Calculated properties

tetragonal TaSbO5 (space group P4/n, tetragonal) was studied in r²SCAN (remark: without LO-TO splitting), where its highest zone-center phonon frequency equals 913 cm-1.